Within HSE06 hybrid DFT, a (112̄0)-oriented surface of Co₂AuCu₃Sn₆ in P312 (t_film = 10.6 Å) is found to have a work function φ of 4.42 eV.